Calculated properties

## the gas-phase dissociative electron attachment e⁻ + SiMe3Br → SiMe2Br⁻ + CH3
r²SCAN-D4//ωB97X-D3(BJ) results
remark: not checked against measurements
thermochemical threshold at 0 K: 2.16 eV

## fragmentation of an isolated Ru(CO)₃(N₂) molecule into Ru(CO)₂(N₂)⁻ and CO upon electron attachment
PBE0-D3(BJ)//ωB97X-D3(BJ) results
remark: not checked against measurements
thermochemical threshold at 0 K: 0.22 eV

## electron-attachment-induced fragmentation of vapor-phase PbOF into PbO⁻ and neutral F
PBE0-D3(BJ)//ωB97X-D3(BJ) results
remark: not checked against measurements
thermochemical threshold at 0 K: 2.04 eV

## ion-pair production in the gas phase (e + C₂H₂ → H⁺ + C₂H⁻ + e), parent molecule: acetylene
B2GP-PLYP-D3(BJ)//ωB97X-D3(BJ) results
remark: not checked against measurements
thermochemical threshold at 0 K: 16.29 eV

## electron-attachment-induced fragmentation of vapor-phase SiH₄ into SiH₃⁻ and neutral H
PBE0-D3(BJ)//ωB97X-D3(BJ) results
remark: not checked against measurements
thermochemical threshold at 0 K: 2.39 eV

## the gas-phase dissociative electron attachment e⁻ + GeH2Br2 → GeH2Br⁻ + Br
ωB97M-V//ωB97X-D3(BJ) results
remark: not checked against measurements
thermochemical threshold at 0 K: 0.91 eV

## the gas-phase dissociative electron attachment e⁻ + GeCl4(NHMe2) → GeCl3(NHMe2)⁻ (as loosely held pieces) + Cl
PBE0-D3(BJ)//ωB97X-D3(BJ) results
remark: not checked against measurements
thermochemical threshold at 0 K: -0.01 eV

## electron-attachment-induced fragmentation of vapor-phase VOF into VO⁻ and neutral F
B2GP-PLYP-D3(BJ)//ωB97X-D3(BJ) results
remark: not checked against measurements; spin-contaminated
thermochemical threshold at 0 K: 4.70 eV

## gas-phase dissociative electron attachment e⁻ + Al(C5Me5)Me → AlMe + C5Me5⁻
PBE0-D3(BJ)//ωB97X-D3(BJ) results
remark: not checked against measurements
thermochemical threshold at 0 K: 0.78 eV

## the gas-phase dissociative electron attachment e⁻ + ZrF3Cl → ZrF2Cl + F⁻
ωB97M-V//ωB97X-D3(BJ) results
remark: not checked against measurements
thermochemical threshold at 0 K: 3.29 eV

## the gas-phase dissociative ionization e⁻ + GaCl2(dmp) → GaCl2⁺ + dmp + 2 e⁻, dmp: 3-dimethylaminopropyl
r²SCAN-D4//ωB97X-D3(BJ) results
remark: not checked against measurements
thermochemical threshold at 0 K: 12.17 eV

## dissociative (e,2e) reaction of gas-phase AgBr yielding Ag⁺ and atomic Br
r²SCAN-D4//ωB97X-D3(BJ) results
remark: not checked against measurements; includes a large, rough spin-orbit shift
thermochemical threshold at 0 K: 10.63 eV

## electron-impact dissociative attachment of GaF(OH)₂ gas forming Ga(OH)₂ and F⁻
CCSD(T)//ωB97X-D3(BJ) results
remark: not checked against measurements
thermochemical threshold at 0 K: 2.11 eV

## TaCl₂Br₂ + Cl⁺ + 2e⁻ channel in the electron ionization of gas-phase TaCl₃Br₂
ωB97M-V//ωB97X-D3(BJ) results
remark: not checked against measurements
thermochemical threshold at 0 K: 16.45 eV

## gas-phase dissociative electron attachment e⁻ + Sn(O)Me2 → SnMe2⁻ + O
ωB97M-V//ωB97X-D3(BJ) results
remark: not checked against measurements
thermochemical threshold at 0 K: 2.84 eV

## ZrCl₃(OH₂) + Cl⁺ + 2e⁻ channel in the electron ionization of gas-phase ZrCl₄(OH₂)
PBE0-D3(BJ)//ωB97X-D3(BJ) results
remark: not checked against measurements
thermochemical threshold at 0 K: 17.69 eV